At the HSE level, hexagonal Co4PtNi in P6/mmm, no. 191 (remark: doubtful: the run may have ended in a false, metastable or unconverged electronic or spin state; without LO-TO splitting) shows a highest phonon wavenumber at q = 0 (without LO–TO splitting) of 283 cm⁻¹.

At the SevenNet-0 (machine-learned potential) level, trigonal InGeGaTe3 in P3m1, no. 156 (remark: without LO-TO splitting) shows a highest phonon wavenumber at q = 0 (without LO–TO splitting) of 143 cm⁻¹.

At the r²SCAN level, orthorhombic Sc2AlN3 in Immm, no. 71 (under 10 GPa pressure) (remark: without LO-TO splitting) shows a highest phonon wavenumber at q = 0 (without LO–TO splitting) of 670 cm⁻¹.

According to MACE-MPA-0 (machine-learned potential), tetragonal WPd2Ag in P4/mmm, no. 123 (biaxially strained by +0.75% in the (001) plane) (remark: without LO-TO splitting) has a highest phonon wavenumber at q = 0 (without LO–TO splitting) of 168 cm⁻¹.

According to GGA-PBEsol, monoclinic Zn2HgBiI3 in Pm, no. 6 (remark: without LO-TO splitting) has a highest phonon wavenumber at q = 0 (without LO–TO splitting) of 204 cm⁻¹.

At the GGA-PBEsol level, tetragonal HfSnSe in P4/nmm, no. 129 (remark: without LO-TO splitting) shows a highest phonon wavenumber at q = 0 (without LO–TO splitting) of 227 cm⁻¹.

According to MACE-MPA-0 (machine-learned potential), trigonal SrGaPO in P3m1, no. 156 (remark: without LO-TO splitting) has a highest phonon wavenumber at q = 0 (without LO–TO splitting) of 502 cm⁻¹.

At the HSE06+D3(BJ) level, rhombohedral Al4TeSeS2 in R3m, no. 160 (under 1 GPa pressure) (remark: without LO-TO splitting) shows a highest phonon wavenumber at q = 0 (without LO–TO splitting) of 492 cm⁻¹.